DFT results

Compound & Case & Theory & Remark & Areal number density of film Ga to electrode Rh contacts [per nm²] & Shortest Ga(film)–Rh(electrode) distance [Å] & Average Ga(film)–Rh(electrode) contact distance [Å] \\
\hline
Rh(111)/w-Ga$_{0.67}$Sc$_{0.33}$N(0001)/Rh(111) capacitor in short circuit & t = 8 cation planes, ordered alloy with the scarcer cation in zigzag chains, fcc Rh with in-plane lattice set to the film's, abrupt interfaces, single ferroelectric domain, interface that P points away from & r2SCAN+rVV10 & not checked against measurements & 14.1 & 2.75 & 2.96 \\